DFT results

Q: What does DFT (LDA) give for wz-AlN with a cation-site Nd concentration of 16.7% (stress-free, one quasi-random Al40Nd8N48 cell, single domain) (remark: the same calculation in r2SCAN+rVV10 missed its lab check)?
A: The piezoelectric charge coefficient (d33) is 7.9 pm/V, the piezoelectric charge coefficient (d31) is -3.7 pm/V, the piezoelectric charge coefficient (d15) is -6.5 pm/V and the thin-film piezoelectric coefficient d33,f along c, substrate-clamped is 5.07 pm/V.

Task: estimate the transition-state theory on rev-vdW-DF2//r2SCAN+rVV10 result for the reaction Hf(NMe2)4 → C8H23HfN4* + H* (by C-H scission, on the surface's metal atoms; Hf(NMe2)4 = tetrakis(dimethylamido)hafnium) at a full inhibitor layer of aniline (bound by aniline → C6H6N* + ½ H2; 4.5 per nm²) on clean TiN (100) facet (1.78 nm² cell, gas at 10 Pa) (remark: not checked against measurements; from a constrained structure, not a true saddle; its electronic state is in doubt; the final products' energy is unknown; with estimated vibrations).
Answer: log10 of the net rate per site in s⁻¹ at 150 °C, ignoring competing reactions -42.5, log10 of the net rate per site in s⁻¹ at 250 °C, ignoring competing reactions -35.8 and log10 of the net rate per site in s⁻¹ at 350 °C, ignoring competing reactions -31.3

Task: estimate the DFT (r2SCAN) result for a face-centered cubic random alloy of composition Cu₀.₈₃₃Zn₀.₁₆₇.
Answer: a 3.610 Å, Cu-Cu bond length (average) 2.548 Å, mean d(Cu-Zn) 2.558 Å and Zn-Zn bond length (average) 2.619 Å

Task: estimate the r2SCAN on r2SCAN+rVV10 geometries result for one H2 molecule in amorphous-phase Al₃O₃N (remark: not checked against measurements; a learned potential made the glass; for the intact gas, which may also react with the glass).
Answer: binding energy at the deepest site in the host (free gas as zero, negative if bound, median across 5 cells) 0.47 eV

Q: What does r2SCAN-D4//rev-vdW-DF2 give for solid Sn(C7H15N2O)2 (C7H15N2O has SMILES CN(C)C([O-])=NC(C)(C)C) (molecular crystal, space group P-1, 2 formula units per primitive cell) (remark: the same calculation in rev-vdW-DF2 missed its lab check on differences between like compounds; melting and decomposition are ignored; this method overstates metal-organics' vapor pressures, on average over tenfold)?
A: The log10 of the 25 °C saturation vapor pressure in Pa is -1.0, the log10 of the 75 °C saturation vapor pressure in Pa is 1.7, the log10 of the 125 °C saturation vapor pressure in Pa is 3.7, the log10 of the 175 °C saturation vapor pressure in Pa is 5.3 and the T_sub(P_vap = 1 Torr) is 357 K.

Task: estimate the optB88-vdW//rev-vdW-DF2 result for ring fragment cyclo[CCHCHCHCH] adsorbed on the Al-terminated RuAl(100) facet (remark: the same calculation in rev-vdW-DF2 missed its lab check).
Answer: reaction energy of formation from gaseous CH₄ and gaseous H₂ 5.23 eV

Q: What does PBE0-D3(BJ)/SMD//B3LYP-D4 give for the H₂O₂-induced oxidation in water of the Ge–Si linkage in a Ge(SiH₃)(OH)₂–SiH₃ cluster representing SiGe (2 further explicit waters, etchant at 1 mol/L, multistep oxidation) (remark: this method missed its lab check)?
A: The G(reactant complex) − G(separated reactants) at 25 °C is 10.9 kJ/mol, the Gibbs free energy of the first intermediate (bond intact) relative to the separated reactants at 25 °C is 76.7 kJ/mol, the Gibbs energy of the second intermediate relative to the separated reactants (with the bond whole, 25 °C) is 66.7 kJ/mol, the Gibbs energy of the third transition state relative to the separated reactants (Ge-O forms, Ge-Si breaks, O-O breaks and 3 H transfers, 25 °C) is 79.7 kJ/mol and the Gibbs free energy change from the separated reactants to the product complex at 25 °C is -425.6 kJ/mol.

Task: estimate the DD-RSH-CAM result for a Cu interstitial defect (Cuᵢ) in GaSb (remark: a lower state may be missing; this method missed its lab check).
Answer: highest stable charge state 1 e

Q: What does PBE0-D3(BJ) give for gaseous Fe(C4H6)(CO)3 (C4H6: butadiene)?
A: The molecular dipole moment is 2.17 D, the HOMO energy level is -6.85 eV, the calculated HOMO-LUMO separation is 6.23 eV, the E_ZPE is 304.5 kJ/mol, the standard molar entropy at 298 K is 426 J/(mol K) and the harmonic frequency of the mode with the highest IR intensity is 2101 cm-1.

Task: estimate the ωB97X-D3(BJ) result for gaseous InF3(C2H4)⁺ (doublet, rearranged, cation of: (ethylene)trifluoroindium).
Answer: In-F distance (min.) 1.882 Å and In-C distance (min.) 2.609 Å

Task: estimate the DFT-PBEsol result for ψ-Au₃In₂ (r2SCAN structure) (remark: the lattice has imaginary phonons at 295 K in one or more functionals).
Answer: ballistic-limit conductance per cross-sectional area, current crossing the (0001) plane 0.540 ×10¹⁵ S/m², ballistic-limit conductance per cross-sectional area, current crossing the (10-10) plane 0.620 ×10¹⁵ S/m², ballistic-limit conductance per cross-sectional area, current crossing the (11-20) plane 0.604 ×10¹⁵ S/m² and ballistic-limit conductance per cross-sectional area, current crossing the (10-11) plane 0.617 ×10¹⁵ S/m²

Task: estimate the DFT (LDA) result for rutile-structured TiO₂ ((101) film clamped to the lattice of MoO2, space group P1, the ideal rutile cell's axes, single domain at 0 K and fixed strain) (remark: the same calculation in r2SCAN+rVV10 missed its lab check; r2SCAN+rVV10 missed a lab check of how strain shifts anatase's soft mode; undoped rutile TiO2 comes out much too soft).
Answer: induced out-of-plane polarisation at a field of 1 MV/cm, in the softer sense 14.37 μC cm⁻² and dielectric energy storage density under 1 MV/cm perpendicular to the film for the softer field sign 7.46 J/cm³

Task: estimate the DFT (r2SCAN) result for S-doped Cu Σ5 (210)[001] symmetric tilt grain boundary (fcc) (one solute atom per 0.86 nm²) (remark: not checked against measurements).
Answer: solute segregation energy at the fracture surface, lowest-energy site of both surfaces, relative to a substitutional site in bulk Cu (negative means attraction to the surface) -2.64 eV

Q: What does r2SCAN on HSE06 geometries give for the N-Li pair (N_O–Li_Zn) in InGaZnO₄ (space group P2/m) (Ga and Zn ordered in rows, charge +3, spin 1/2, on the O site with 2 Ga and 2 Zn at a mean 1.99 Å, about C1 symmetry, nucleus: N with 2 O at 1.32 to 1.38 Å and 1 Li at 1.86 Å, part of the defect and with the most spin) (remark: in a test radical the isotropic part was over 25% off the all-electron value)?
A: The isotropic part of the nitrogen-14 hyperfine tensor is 54.6 MHz and the ¹⁴N dipolar HFCC A_dip (A∥ = A_iso + 2A_dip) is 39.5 MHz.

Q: What does HSE06 on r2SCAN geometries give for an O atom (bonded to 3 In and 1 Zn; 2.84 Å from the defect) at an O vacancy (charge +2; the missing O was bonded to 1 In, 1 Ga and 2 Zn; nearest metals Zn at 1.7 Å, Zn at 2.1 Å, Ga at 2.3 Å, In at 2.7 Å and Zn at 3.1 Å) in amorphous multicomponent oxide with In, Ga and Zn cations in a mole ratio of 1:1:4 (remark: such values missed their lab check; a learned potential made the glass)?
A: The nuclear quadrupole coupling constant C_Q of ¹⁷O is 2.35 MHz.

Q: What does transition-state theory on r2SCAN+rVV10 give for the reaction Si-N + H2 → Si-H + H-N of one molecule with one Si-N bond in a-SiOCN (11 at.% H, Si₄₀O₄₀N₁₈C₁₀H₁₄ supercell) (at one 1.75 Å bond picked for a low product, with the attacked Si bonded to 2 O and 2 N, and the leaving N to 3 Si at angles of 125° and 126° to the bond) (remark: not checked against measurements; the glass is a bond-switching model; no tunnelling or back reaction)?
A: The log10 prefactor (s⁻¹, incl. ZPE term, 25 °C) is 9.2, the log10(k/s⁻¹) at 400 °C, with the molecule already next to the bond is -8.8, the log10 of the rate in s⁻¹, normalized per bond, at the equilibrium gas loading for 1 bar and 400 °C is -11.0, the log10 prefactor (s⁻¹, incl. ZPE term, 400 °C) is 9.2, the log10(k/s⁻¹) at 900 °C, with the molecule already next to the bond is -1.3 and the log10 of the rate in s⁻¹, normalized per bond, at the equilibrium gas loading for 1 bar and 900 °C is -3.5.